Crystal & Space group & System & Theory & Remark & Result \\
\hline
additional O atom in a-MoN & - & mean over cells, no tunneling & r2SCAN + harmonic transition-state theory & not checked against measurements; a most stable site has a host atom moved to another place, and a lower one may have been missed; an unconverged hop may be higher; mostly host atoms move at a saddle, so the prefactor is poor; leaves out a cell with no converged saddle; for H in metallic glasses such barriers are mostly above the measured ones; a learned potential made the glass; may be off by several orders of magnitude & log10 of the diffusivity in m²/s (25 °C) -50.5; log10 of the diffusivity in m²/s (100 °C) -41.7; log10 of the diffusivity in m²/s (400 °C) -26.0 \\
TiC & Fm$\bar{3}$m, #225 & argon interstitial migration, at rest Ar takes a site of C and pushes that atom out & r2SCAN + harmonic transition-state theory & not checked against measurements; the lowest interstitial has a host atom off its site, which may take a high barrier to reach; the small cell strains the saddle, raising its energy; a lower path may have been missed; most of the impurity would be trapped at vacancies, so a measured diffusivity would be lower & log10 of the diffusivity in m²/s (100 °C) -80.7; log10 of the diffusivity in m²/s (400 °C) -47.6; log10 of the diffusivity in m²/s (800 °C) -32.3; activation energy of diffusion (Arrhenius slope at 400 °C) 5.49 eV; log10 of the diffusion prefactor D0 in m²/s (400 °C) -6.5 \\
TaSi$_{2}$ & P6$_{2}$22, #180 & boron interstitial migration, in the fastest direction, within the (001) plane & RPBE + harmonic transition-state theory on rescaled r2SCAN geometries and vibrations & not checked against measurements; most of the impurity would be trapped at vacancies, so a measured diffusivity would be lower & log10 of the diffusivity in m²/s (100 °C) -30.2; log10 of the diffusivity in m²/s (400 °C) -19.3; log10 of the diffusivity in m²/s (800 °C) -14.2; activation energy of diffusion (Arrhenius slope at 400 °C) 1.82 eV; log10 of the diffusion prefactor D0 in m²/s (400 °C) -5.6 \\
Ti & P6$_{3}$/mmc, #194 & chlorine interstitial migration, in the fastest direction, within the (001) plane & PBEsol + harmonic transition-state theory on rescaled r2SCAN geometries and vibrations & not checked against measurements & log10 of the diffusivity in m²/s (100 °C) -20.8; log10 of the diffusivity in m²/s (400 °C) -14.4; log10 of the diffusivity in m²/s (800 °C) -11.4; activation energy of diffusion (Arrhenius slope at 400 °C) 1.07 eV; log10 of the diffusion prefactor D0 in m²/s (400 °C) -6.4 \\
Hf & P6$_{3}$/mmc, #194 & chlorine interstitial migration, in the fastest direction, within the (001) plane & r2SCAN + harmonic transition-state theory & not checked against measurements & log10 of the diffusivity in m²/s (100 °C) -34.0; log10 of the diffusivity in m²/s (400 °C) -21.5; log10 of the diffusivity in m²/s (800 °C) -15.6; activation energy of diffusion (Arrhenius slope at 400 °C) 2.09 eV; log10 of the diffusion prefactor D0 in m²/s (400 °C) -5.8 \\
NiSi & Pnma, #62 & carbon interstitial migration, in the fastest direction, along [100] & r2SCAN + harmonic transition-state theory & not checked against measurements; one hop wasn't confirmed by a DFT saddle, so a barrier may be higher; reaching this path from the most stable site may cost more & log10 of the diffusivity in m²/s (100 °C) -19.6; log10 of the diffusivity in m²/s (400 °C) -13.7; log10 of the diffusivity in m²/s (800 °C) -11.0; activation energy of diffusion (Arrhenius slope at 400 °C) 0.97 eV; log10 of the diffusion prefactor D0 in m²/s (400 °C) -6.4 \\
Ni$_{2}$Al$_{3}$ & P$\bar{3}$m1, #164 & boron interstitial migration, at rest B takes a site of Ni and pushes that atom out, in the fastest direction, within the (001) plane & r2SCAN+rVV10 + harmonic transition-state theory on rescaled r2SCAN geometries and vibrations & not checked against measurements; the lowest interstitial has a host atom off its site, which may take a high barrier to reach; in the undisturbed crystal it would dissolve less, bind to vacancies more strongly and perhaps move faster; reaching this path from the most stable site may cost more & log10 of the diffusivity in m²/s (100 °C) -19.4; log10 of the diffusivity in m²/s (400 °C) -13.9; log10 of the diffusivity in m²/s (800 °C) -11.3; activation energy of diffusion (Arrhenius slope at 400 °C) 0.92 eV; log10 of the diffusion prefactor D0 in m²/s (400 °C) -7.0 \\
Pd2Si & P-62m & B migration by the interstitial mechanism, in the slowest direction, nearly isotropic & RPBE + harmonic transition-state theory on rescaled r2SCAN geometries and vibrations & not checked against measurements & log10 of the diffusivity in m²/s (100 °C) -21.1; log10 of the diffusivity in m²/s (400 °C) -14.5; log10 of the diffusivity in m²/s (800 °C) -11.5; activation energy of diffusion (Arrhenius slope at 400 °C) 1.08 eV; log10 of the diffusion prefactor D0 in m²/s (400 °C) -6.4 \\
Ru$_{2}$Al$_{3}$ & I4/mmm, #139 & sulfur interstitial migration, in the slowest direction, along [001] & PBEsol + harmonic transition-state theory on rescaled r2SCAN geometries and vibrations & not checked against measurements; most of the impurity would be trapped at vacancies, so a measured diffusivity would be lower & log10 of the diffusivity in m²/s (100 °C) -44.9; log10 of the diffusivity in m²/s (400 °C) -27.3; log10 of the diffusivity in m²/s (800 °C) -19.2; activation energy of diffusion (Arrhenius slope at 400 °C) 2.92 eV; log10 of the diffusion prefactor D0 in m²/s (400 °C) -5.4 \\
IrO$_{2}$ & P4$_{2}$/mnm, #136 & nitrogen interstitial migration, at rest N takes a site of O and pushes that atom out & PBEsol + harmonic transition-state theory on rescaled r2SCAN geometries and vibrations & not checked against measurements; most of the impurity would be trapped at vacancies, so a measured diffusivity would be lower & log10 of the diffusivity in m²/s (100 °C) -37.4; log10 of the diffusivity in m²/s (400 °C) -23.4; log10 of the diffusivity in m²/s (800 °C) -16.8; activation energy of diffusion (Arrhenius slope at 400 °C) 2.34 eV; log10 of the diffusion prefactor D0 in m²/s (400 °C) -5.9 \\
Mo$_{2}$C & Pbcn, #60 & nitrogen interstitial migration, at rest N takes a site of C and pushes that atom out, in the slowest direction, along [100] & r2SCAN + harmonic transition-state theory & not checked against measurements; the lowest interstitial has a host atom off its site, which may take a high barrier to reach; in the undisturbed crystal it would dissolve less, bind to vacancies more strongly and perhaps move faster; one saddle of the network is mostly a move of host atoms, with an assumed prefactor; most of the impurity would be trapped at vacancies, so a measured diffusivity would be lower; reaching this path from the most stable site may cost more & log10 of the diffusivity in m²/s (100 °C) -39.9; log10 of the diffusivity in m²/s (400 °C) -25.2; log10 of the diffusivity in m²/s (800 °C) -18.4; activation energy of diffusion (Arrhenius slope at 400 °C) 2.43 eV; log10 of the diffusion prefactor D0 in m²/s (400 °C) -7.0 \\
additional B atom in a-Ru$_{50}$Ta$_{50}$ & - & mean over cells, no tunneling & RPBE + harmonic transition-state theory on rescaled r2SCAN geometries and vibrations & not checked against measurements; one hop may have a higher saddle; an unconverged hop may be higher; a learned potential made the glass; may be off by several orders of magnitude & log10 of the diffusivity in m²/s (25 °C) -37.7; log10 of the diffusivity in m²/s (100 °C) -31.5; log10 of the diffusivity in m²/s (400 °C) -20.4 \\